Computed values

- PtPd4Cu4 in I4/mmm, No. 139, neutral vacant Cu site, 27-atom host supercell: r²SCAN+SOC electronic DOS in a window of about ±0.4 eV centered on the Fermi energy 0.935 states/eV per atom
- Ag5Cu6Al in Cm, No. 8, neutral H at an interstitial site, 36-atom host supercell: SG4 electronic DOS in a window of about ±0.4 eV centered on the Fermi energy 0.274 states/eV per atom
- Y3Ni8Ag in R3m, No. 160: BEEF-vdW electronic DOS in a window of about ±0.4 eV centered on the Fermi energy 0.845 states/eV per atom
- Pt9NiSi5 in I-4m2, No. 119, neutral H at an interstitial site, 30-atom host supercell: PBEsol electronic DOS in a window of about ±0.4 eV centered on the Fermi energy 0.315 states/eV per atom
- Ti2Ru in I4/mmm, No. 139, Ta substitutional on Ti, 1 in every 18 substituted: HSE06 electronic DOS in a window of about ±0.4 eV centered on the Fermi energy 0.687 states/eV per atom
- PdTl2F5 in P4/mmm, No. 123: LDA (remark: doubtful: the k-mesh, or the interpolation on it, may be too coarse) electronic DOS in a window of about ±0.4 eV centered on the Fermi energy 0.111 states/eV per atom
- HfZr4TiN6 in P3m1, No. 156, neutral vacant Zr site (site 2 of 4), 36-atom host supercell: PBEsol electronic DOS in a window of about ±0.4 eV centered on the Fermi energy 0.314 states/eV per atom
- Nb3AlC2N2 in P3m1, No. 156, neutral Al on the Nb site (next to 1 C and 3 N), 32-atom host supercell: HSE06 electronic DOS in a window of about ±0.4 eV centered on the Fermi energy 0.221 states/eV per atom